Relaxed structures from a DFT study of BH2 adsorbed on Ru(10-15) precovered with 2.4 Me-amd per nm²

They can include metastable forms and reference structures, such as a clean host or a free molecule. Learned potentials proposed many of the starting structures, and made any amorphous part.

A slab (BC16H38N8Ru100), relaxed in rev-vdW-DF2 with the first 50 atoms held:
163
Lattice="14.2115 0 0 -6.4626 11.9131 0 0 0 25" pbc="T T F"
Ru 7.378 0.919 6
Ru 6.086 3.301 6
Ru 4.793 5.684 6
Ru 3.501 8.067 6
Ru 2.208 10.449 6
Ru 0.273 0.148 6.134
Ru -1.02 2.53 6.134
Ru -2.312 4.913 6.134
Ru -3.605 7.296 6.134
Ru -4.897 9.678 6.134
Ru 4.793 1.058 6.803
Ru 3.501 3.441 6.803
Ru 2.208 5.824 6.803
Ru 0.916 8.206 6.803
Ru -0.377 10.589 6.803
Ru 11.899 0.287 6.937
Ru 10.607 2.67 6.937
Ru 9.314 5.053 6.937
Ru 8.022 7.435 6.937
Ru 6.729 9.818 6.937
Ru 2.208 1.198 7.607
Ru 0.916 3.581 7.607
Ru -0.377 5.963 7.607
Ru -1.669 8.346 7.607
Ru -2.962 10.729 7.607
Ru 9.314 0.427 7.741
Ru 8.022 2.81 7.741
Ru 6.729 5.192 7.741
Ru 5.437 7.575 7.741
Ru 4.144 9.957 7.741
Ru -0.377 1.338 8.411
Ru -1.669 3.72 8.411
Ru -2.962 6.103 8.411
Ru -4.254 8.485 8.411
Ru -5.547 10.868 8.411
Ru 6.729 0.567 8.544
Ru 5.437 2.949 8.544
Ru 4.144 5.332 8.544
Ru 2.852 7.714 8.544
Ru 1.559 10.097 8.544
Ru 11.25 1.477 9.214
Ru 9.957 3.86 9.214
Ru 8.665 6.242 9.214
Ru 7.372 8.625 9.214
Ru 6.08 11.008 9.214
Ru 4.144 0.706 9.348
Ru 2.852 3.089 9.348
Ru 1.559 5.471 9.348
Ru 0.267 7.854 9.348
Ru -1.026 10.237 9.348
Ru 8.676 1.619 10.023
Ru 7.371 3.996 10.008
Ru 6.068 6.369 10.003
Ru 4.782 8.769 10.006
Ru 3.488 11.143 10.019
Ru 1.57 0.85 10.125
Ru 0.275 3.232 10.123
Ru -1.014 5.62 10.125
Ru -2.307 8.001 10.128
Ru -3.599 10.378 10.132
Ru 6.083 1.756 10.763
Ru 4.784 4.134 10.786
Ru 3.505 6.542 10.793
Ru 2.203 8.908 10.781
Ru 0.906 11.293 10.785
Ru 11.876 3.375 10.947
Ru 8.01 10.519 10.942
Ru 13.183 0.986 10.953
Ru 10.589 5.753 10.953
Ru 9.298 8.129 10.954
Ru 3.482 1.881 11.649
Ru 2.185 4.277 11.645
Ru 10.604 1.119 11.727
Ru 9.281 3.497 11.71
Ru 7.992 5.876 11.711
Ru 0.902 6.661 11.653
Ru 6.747 8.209 11.685
Ru -0.386 9.035 11.659
Ru 5.426 10.709 11.739
Ru -1.693 11.409 11.657
Ru 0.903 2.018 12.326
Ru -0.409 4.431 12.323
Ru -1.725 6.768 12.349
Ru -4.281 11.543 12.337
Ru -3.034 9.165 12.364
Ru 7.966 1.254 12.465
Ru 6.656 3.612 12.473
Ru 5.375 5.961 12.475
Ru 2.765 10.765 12.472
Ru 4.125 8.416 12.567
Ru 12.656 2.238 13.146
Ru 11.231 4.58 13.132
Ru 10.027 6.951 13.147
Ru 8.639 9.337 13.12
Ru 4.183 3.807 13.218
Ru 7.404 11.768 13.17
Ru 5.44 1.409 13.286
Ru 2.88 6.163 13.294
Ru 1.549 8.524 13.302
B 6.06 9.38 13.316
Ru 0.303 10.993 13.294
H 5.041 8.921 14.075
H 7.011 9.522 14.192
H 10.721 2.155 14.847
N 10.058 4.151 14.789
H 8.96 2.32 14.869
N 9.284 6.336 14.95
H -0.845 8.774 14.925
H -1.121 4.481 15.045
N -0.955 2.392 15.131
H 2.624 10.628 15.123
N -0.073 0.243 15.198
C 9.904 2.769 15.246
N 1.041 7.909 15.191
N 5.425 1.109 15.313
C 9.21 5.048 15.313
N 2.778 6.371 15.333
H -5.277 10.491 15.298
N 0.736 11.528 15.261
H 3.648 2.199 15.423
H 7.441 7.314 15.427
H 8.916 8.31 15.498
H 4.473 5.172 15.551
C 8.509 7.311 15.712
C -0.249 8.341 15.739
C -0.424 1.372 15.82
C -1.003 3.692 15.804
H 7.631 3.701 15.829
C 1.8 7.077 15.92
C 1.979 11.079 15.893
C 6.393 0.432 15.952
C -5.846 11.139 15.987
C 4.416 1.806 16.106
H -0.818 7.486 16.146
C 3.71 5.641 16.19
H 8.997 0.004 16.349
C 8.135 4.579 16.266
H 9.922 2.701 16.35
H -0.07 3.9 16.357
H 7.373 5.347 16.43
H -1.862 3.781 16.495
H -0.143 9.113 16.523
H 7.664 10.5 16.556
H 4.839 2.654 16.676
H 1.807 10.302 16.66
H -5.108 11.573 16.683
H 3.91 1.124 16.816
H 3.208 4.844 16.769
H 8.602 7.145 16.8
H 4.232 6.313 16.898
H 8.547 4.277 17.244
C -0.214 1.506 17.313
C 6.561 0.627 17.44
C 1.554 6.907 17.4
H 0.814 1.836 17.547
H 1.189 5.889 17.621
H 6.84 1.67 17.664
H -0.905 2.238 17.746
H 13.837 0.546 17.818
H 0.821 7.623 17.78
H 0.859 11.881 17.865
H 5.612 0.433 17.96
H 2.489 7.04 17.963

A slab (BC16H38N8Ru100), relaxed in rev-vdW-DF2 with the first 50 atoms held:
163
Lattice="14.2115 0 0 -6.4626 11.9131 0 0 0 25" pbc="T T F"
Ru 7.378 0.919 6
Ru 6.086 3.301 6
Ru 4.793 5.684 6
Ru 3.501 8.067 6
Ru 2.208 10.449 6
Ru 0.273 0.148 6.134
Ru -1.02 2.53 6.134
Ru -2.312 4.913 6.134
Ru -3.605 7.296 6.134
Ru -4.897 9.678 6.134
Ru 4.793 1.058 6.803
Ru 3.501 3.441 6.803
Ru 2.208 5.824 6.803
Ru 0.916 8.206 6.803
Ru -0.377 10.589 6.803
Ru 11.899 0.287 6.937
Ru 10.607 2.67 6.937
Ru 9.314 5.053 6.937
Ru 8.022 7.435 6.937
Ru 6.729 9.818 6.937
Ru 2.208 1.198 7.607
Ru 0.916 3.581 7.607
Ru -0.377 5.963 7.607
Ru -1.669 8.346 7.607
Ru -2.962 10.729 7.607
Ru 9.314 0.427 7.741
Ru 8.022 2.81 7.741
Ru 6.729 5.192 7.741
Ru 5.437 7.575 7.741
Ru 4.144 9.957 7.741
Ru -0.377 1.338 8.411
Ru -1.669 3.72 8.411
Ru -2.962 6.103 8.411
Ru -4.254 8.485 8.411
Ru -5.547 10.868 8.411
Ru 6.729 0.567 8.544
Ru 5.437 2.949 8.544
Ru 4.144 5.332 8.544
Ru 2.852 7.714 8.544
Ru 1.559 10.097 8.544
Ru 11.25 1.477 9.214
Ru 9.957 3.86 9.214
Ru 8.665 6.242 9.214
Ru 7.372 8.625 9.214
Ru 6.08 11.008 9.214
Ru 4.144 0.706 9.348
Ru 2.852 3.089 9.348
Ru 1.559 5.471 9.348
Ru 0.267 7.854 9.348
Ru -1.026 10.237 9.348
Ru 8.669 1.622 10.018
Ru 7.376 4.001 10.01
Ru 6.069 6.369 10.002
Ru 4.781 8.762 10.003
Ru 3.473 11.144 10.008
Ru 1.56 0.853 10.137
Ru 0.276 3.231 10.14
Ru -1.012 5.609 10.133
Ru -2.304 8 10.126
Ru -3.597 10.384 10.137
Ru 6.08 1.756 10.778
Ru 4.783 4.134 10.785
Ru 3.504 6.539 10.794
Ru 2.206 8.903 10.786
Ru 0.903 11.29 10.789
Ru 13.184 0.976 10.926
Ru 11.876 3.382 10.934
Ru 10.591 5.751 10.948
Ru 9.299 8.131 10.942
Ru 8.014 10.504 10.934
Ru 3.475 1.881 11.648
Ru 2.192 4.277 11.643
Ru 0.896 6.651 11.65
Ru 10.578 1.116 11.724
Ru 9.285 3.504 11.719
Ru 7.996 5.88 11.718
Ru 6.748 8.217 11.694
Ru -0.393 9.036 11.664
Ru 5.399 10.704 11.693
Ru -1.694 11.414 11.664
Ru -1.718 6.762 12.348
Ru 0.858 2.01 12.447
Ru -0.44 4.403 12.353
Ru -3.018 9.176 12.356
Ru -4.294 11.526 12.35
Ru 7.992 1.253 12.458
Ru 6.678 3.633 12.463
Ru 5.382 5.968 12.472
Ru 2.768 10.764 12.466
Ru 4.141 8.427 12.566
Ru 12.527 2.134 13.099
Ru 10.046 6.981 13.126
Ru 8.648 9.342 13.115
Ru 7.315 11.689 13.14
Ru 4.203 3.81 13.22
Ru 11.245 4.599 13.15
Ru 5.474 1.419 13.284
Ru 2.89 6.185 13.292
Ru 1.539 8.523 13.292
B 6.115 9.47 13.295
Ru 0.304 10.989 13.295
H 5.155 8.97 14.071
H 7.046 9.986 14.149
N 1.052 2.122 14.579
H 2.502 3.611 14.586
N 13.239 1.026 14.839
H 10.707 2.344 14.808
N 10.211 4.367 14.926
H -0.919 8.677 14.871
N 9.481 6.566 15.029
H 11.38 0.131 15.129
H 3.084 1.974 15.114
H 2.511 10.257 15.142
C 2.245 2.691 15.167
N 0.982 7.859 15.161
N 5.906 1.471 15.319
N 2.847 6.489 15.325
N 0.827 11.506 15.251
C 0.21 1.489 15.374
H 9.054 2.624 15.355
C 10.092 3.002 15.437
H 5.016 3.36 15.41
H 9.075 8.596 15.357
C 9.505 5.326 15.537
H 4.753 5.682 15.558
C 12.263 0.385 15.731
H 7.687 7.519 15.69
C -0.334 8.23 15.685
C 8.786 7.61 15.772
C 6.739 0.613 15.924
C 1.797 7.099 15.902
C 1.968 10.847 15.895
H -0.889 7.345 16.044
C 5.471 2.627 16.098
H 2.103 3.025 16.209
C 3.911 5.991 16.192
H 6.188 11.358 16.16
H 2.676 11.58 16.322
H 10.446 2.916 16.482
H -0.271 8.976 16.499
H 11.955 1.056 16.552
H 6.311 3.146 16.591
H 7.686 5.443 16.681
H 1.661 10.147 16.694
C 0.516 1.258 16.831
C 8.708 5.049 16.79
H 3.593 5.118 16.794
H 9.071 7.623 16.839
H 4.716 2.367 16.864
H 4.272 6.773 16.885
H 1.583 1.054 16.978
H 8.642 3.983 17.016
H -0.051 0.409 17.226
C 7.078 0.805 17.388
H 0.254 2.145 17.435
C 1.569 6.913 17.382
H 7.941 1.483 17.513
H 1.566 5.844 17.645
H 9.16 5.552 17.661
H 0.625 7.354 17.713
H 6.236 1.242 17.936
H 0.874 11.767 17.864
H 2.384 7.382 17.956

A slab (BC16H38N8Ru100), relaxed in rev-vdW-DF2 with the first 50 atoms held:
163
Lattice="14.2115 0 0 -6.4626 11.9131 0 0 0 25" pbc="T T F"
Ru 7.378 0.919 6
Ru 6.086 3.301 6
Ru 4.793 5.684 6
Ru 3.501 8.067 6
Ru 2.208 10.449 6
Ru 0.273 0.148 6.134
Ru -1.02 2.53 6.134
Ru -2.312 4.913 6.134
Ru -3.605 7.296 6.134
Ru -4.897 9.678 6.134
Ru 4.793 1.058 6.803
Ru 3.501 3.441 6.803
Ru 2.208 5.824 6.803
Ru 0.916 8.206 6.803
Ru -0.377 10.589 6.803
Ru 11.899 0.287 6.937
Ru 10.607 2.67 6.937
Ru 9.314 5.053 6.937
Ru 8.022 7.435 6.937
Ru 6.729 9.818 6.937
Ru 2.208 1.198 7.607
Ru 0.916 3.581 7.607
Ru -0.377 5.963 7.607
Ru -1.669 8.346 7.607
Ru -2.962 10.729 7.607
Ru 9.314 0.427 7.741
Ru 8.022 2.81 7.741
Ru 6.729 5.192 7.741
Ru 5.437 7.575 7.741
Ru 4.144 9.957 7.741
Ru -0.377 1.338 8.411
Ru -1.669 3.72 8.411
Ru -2.962 6.103 8.411
Ru -4.254 8.485 8.411
Ru -5.547 10.868 8.411
Ru 6.729 0.567 8.544
Ru 5.437 2.949 8.544
Ru 4.144 5.332 8.544
Ru 2.852 7.714 8.544
Ru 1.559 10.097 8.544
Ru 11.25 1.477 9.214
Ru 9.957 3.86 9.214
Ru 8.665 6.242 9.214
Ru 7.372 8.625 9.214
Ru 6.08 11.008 9.214
Ru 4.144 0.706 9.348
Ru 2.852 3.089 9.348
Ru 1.559 5.471 9.348
Ru 0.267 7.854 9.348
Ru -1.026 10.237 9.348
Ru 8.669 1.622 10.018
Ru 7.375 4 10.01
Ru 6.069 6.369 10.002
Ru 4.781 8.762 10.003
Ru 3.473 11.144 10.008
Ru 1.56 0.853 10.137
Ru 0.276 3.231 10.14
Ru -1.012 5.61 10.133
Ru -2.304 8 10.126
Ru -3.597 10.384 10.138
Ru 6.08 1.756 10.778
Ru 4.782 4.133 10.785
Ru 3.504 6.539 10.794
Ru 2.206 8.903 10.785
Ru 0.903 11.29 10.789
Ru 13.184 0.976 10.926
Ru 11.876 3.382 10.934
Ru 10.591 5.751 10.949
Ru 9.299 8.13 10.943
Ru 8.015 10.504 10.933
Ru 3.476 1.881 11.648
Ru 2.191 4.276 11.643
Ru 10.577 1.115 11.723
Ru 9.285 3.504 11.718
Ru 7.995 5.88 11.717
Ru 0.896 6.651 11.65
Ru 6.748 8.217 11.694
Ru -0.393 9.036 11.664
Ru 5.399 10.704 11.692
Ru -1.694 11.414 11.664
Ru -1.718 6.762 12.349
Ru 0.856 2.01 12.447
Ru -0.441 4.403 12.352
Ru -3.019 9.176 12.357
Ru -4.294 11.526 12.35
Ru 7.991 1.253 12.458
Ru 6.677 3.632 12.464
Ru 5.382 5.968 12.471
Ru 2.769 10.764 12.466
Ru 4.141 8.427 12.566
Ru 12.525 2.133 13.099
Ru 11.245 4.598 13.15
Ru 10.044 6.98 13.126
Ru 8.648 9.343 13.115
Ru 7.315 11.688 13.14
Ru 4.204 3.81 13.22
Ru 5.474 1.418 13.286
Ru 2.891 6.185 13.291
Ru 1.538 8.523 13.292
B 6.114 9.471 13.294
Ru 0.304 10.989 13.293
H 5.154 8.97 14.072
H 7.043 9.989 14.148
N 1.047 2.126 14.577
H 2.495 3.617 14.582
N 13.238 1.024 14.839
H 10.747 2.341 14.822
N 10.19 4.349 14.91
H -0.91 8.67 14.886
N 9.433 6.539 15.009
H 11.384 0.12 15.13
H 3.078 1.981 15.105
H 2.535 10.284 15.129
C 2.239 2.696 15.163
N 0.999 7.867 15.167
N 0.831 11.504 15.248
N 5.892 1.456 15.325
H 9.064 2.574 15.292
N 2.864 6.496 15.324
C 0.206 1.493 15.374
C 10.086 2.983 15.421
H 4.994 3.34 15.432
H 8.994 8.56 15.354
C 9.448 5.293 15.502
H 4.767 5.68 15.544
H 7.599 7.466 15.59
C 12.264 0.379 15.732
C 8.691 7.563 15.733
C -0.314 8.238 15.7
C 6.729 0.599 15.928
C 1.822 7.115 15.907
C 1.983 10.859 15.887
C 5.435 2.595 16.116
H -0.859 7.354 16.076
H 2.101 3.029 16.205
C 3.935 6 16.184
H 6.195 11.355 16.163
H 2.677 11.6 16.321
H 10.395 2.909 16.48
H -0.248 8.995 16.503
H 11.953 1.05 16.551
H 6.261 3.107 16.64
H 7.576 5.374 16.553
C 8.595 4.99 16.711
H 1.688 10.147 16.68
C 0.512 1.269 16.833
H 3.619 5.136 16.799
H 8.918 7.558 16.815
H 4.665 2.318 16.86
H 8.528 3.919 16.914
H 4.309 6.787 16.865
H 1.579 1.059 16.979
H -0.058 0.425 17.233
C 7.052 0.777 17.397
H 0.257 2.16 17.431
C 1.615 6.953 17.393
H 7.897 1.473 17.541
H 8.996 5.482 17.612
H 1.627 5.889 17.677
H 0.672 7.391 17.729
H 6.194 1.185 17.944
H 2.434 7.44 17.947
H 0.866 11.737 17.86

A slab (BC16H38N8Ru100), relaxed in rev-vdW-DF2 with the first 50 atoms held:
163
Lattice="14.2115 0 0 -6.4626 11.9131 0 0 0 25" pbc="T T F"
Ru 7.378 0.919 6
Ru 6.086 3.301 6
Ru 4.793 5.684 6
Ru 3.501 8.067 6
Ru 2.208 10.449 6
Ru 0.273 0.148 6.134
Ru -1.02 2.53 6.134
Ru -2.312 4.913 6.134
Ru -3.605 7.296 6.134
Ru -4.897 9.678 6.134
Ru 4.793 1.058 6.803
Ru 3.501 3.441 6.803
Ru 2.208 5.824 6.803
Ru 0.916 8.206 6.803
Ru -0.377 10.589 6.803
Ru 11.899 0.287 6.937
Ru 10.607 2.67 6.937
Ru 9.314 5.053 6.937
Ru 8.022 7.435 6.937
Ru 6.729 9.818 6.937
Ru 2.208 1.198 7.607
Ru 0.916 3.581 7.607
Ru -0.377 5.963 7.607
Ru -1.669 8.346 7.607
Ru -2.962 10.729 7.607
Ru 9.314 0.427 7.741
Ru 8.022 2.81 7.741
Ru 6.729 5.192 7.741
Ru 5.437 7.575 7.741
Ru 4.144 9.957 7.741
Ru -0.377 1.338 8.411
Ru -1.669 3.72 8.411
Ru -2.962 6.103 8.411
Ru -4.254 8.485 8.411
Ru -5.547 10.868 8.411
Ru 6.729 0.567 8.544
Ru 5.437 2.949 8.544
Ru 4.144 5.332 8.544
Ru 2.852 7.714 8.544
Ru 1.559 10.097 8.544
Ru 11.25 1.477 9.214
Ru 9.957 3.86 9.214
Ru 8.665 6.242 9.214
Ru 7.372 8.625 9.214
Ru 6.08 11.008 9.214
Ru 4.144 0.706 9.348
Ru 2.852 3.089 9.348
Ru 1.559 5.471 9.348
Ru 0.267 7.854 9.348
Ru -1.026 10.237 9.348
Ru 8.668 1.622 10.017
Ru 7.375 4 10.011
Ru 6.07 6.369 10.001
Ru 4.781 8.763 10.003
Ru 3.473 11.144 10.007
Ru 1.562 0.853 10.138
Ru 0.276 3.23 10.138
Ru -1.012 5.61 10.132
Ru -2.304 8 10.126
Ru -3.597 10.384 10.139
Ru 6.079 1.756 10.778
Ru 4.781 4.133 10.786
Ru 3.504 6.539 10.795
Ru 2.206 8.903 10.784
Ru 0.903 11.291 10.788
Ru 13.185 0.973 10.925
Ru 11.874 3.383 10.932
Ru 9.3 8.13 10.944
Ru 8.016 10.505 10.934
Ru 10.591 5.751 10.951
Ru 3.477 1.882 11.648
Ru 2.191 4.276 11.646
Ru 0.896 6.651 11.649
Ru 10.576 1.113 11.723
Ru 9.285 3.503 11.717
Ru 7.995 5.879 11.716
Ru 6.75 8.218 11.693
Ru -0.393 9.036 11.664
Ru 5.4 10.703 11.692
Ru -1.695 11.416 11.665
Ru -0.44 4.402 12.349
Ru -1.717 6.764 12.349
Ru 0.858 2.002 12.445
Ru -3.02 9.175 12.358
Ru -4.294 11.527 12.353
Ru 7.989 1.256 12.459
Ru 6.672 3.629 12.468
Ru 5.385 5.97 12.47
Ru 2.771 10.764 12.463
Ru 4.142 8.428 12.564
Ru 12.511 2.136 13.096
Ru 11.249 4.598 13.147
Ru 10.045 6.979 13.128
Ru 8.647 9.346 13.116
Ru 7.315 11.699 13.142
Ru 4.204 3.814 13.223
Ru 5.476 1.415 13.295
Ru 2.894 6.187 13.289
Ru 1.537 8.52 13.291
B 6.117 9.471 13.294
Ru 0.307 10.986 13.289
H 5.157 8.969 14.07
H 7.046 9.987 14.148
N 1.018 2.172 14.57
H 3.043 2.558 14.573
N 13.245 1.011 14.839
H 10.756 2.324 14.864
N 10.173 4.329 14.888
H -0.887 8.64 14.919
N 9.407 6.518 14.999
H 9.029 2.544 15.146
H 2.022 3.973 15.071
H 2.621 10.361 15.066
C 2.14 2.876 15.15
N 1.045 7.887 15.184
N 0.867 11.502 15.23
H 5.135 11.688 15.157
N 5.872 1.406 15.341
N 2.907 6.511 15.324
C 0.042 1.786 15.368
C 10.029 2.963 15.383
H 9.034 8.543 15.377
H 4.92 3.256 15.515
C 9.396 5.261 15.46
H 4.79 5.64 15.517
H 7.594 7.501 15.562
C 8.684 7.553 15.731
C -0.26 8.263 15.737
C 12.32 0.338 15.762
C 2.053 10.897 15.843
C 6.727 0.561 15.931
C 1.885 7.15 15.92
C 5.314 2.466 16.174
H 2.334 2.593 16.197
C 3.99 6.016 16.169
H -0.776 7.392 16.177
H 7.876 3.993 16.255
H 2.72 11.66 16.282
H 11.757 1.042 16.396
H 6.399 11.542 16.413
H 10.208 2.896 16.474
H -0.184 9.064 16.495
C 8.47 4.859 16.582
H 1.802 10.155 16.622
H 4.487 2.105 16.813
C -0.006 2.182 16.821
H 6.068 2.945 16.822
H 3.667 5.19 16.831
H 4.414 6.818 16.802
H 8.895 7.517 16.815
H 7.774 5.658 16.851
H 0.421 3.181 16.969
H -1.039 2.198 17.186
C 7.025 0.706 17.409
H 0.559 1.471 17.448
C 1.714 7.024 17.415
H 9.025 4.558 17.486
H 7.78 1.49 17.594
H 1.652 5.966 17.716
H 0.818 7.538 17.772
H 0.944 11.685 17.833
H 2.585 7.453 17.934
H 6.12 0.985 17.963
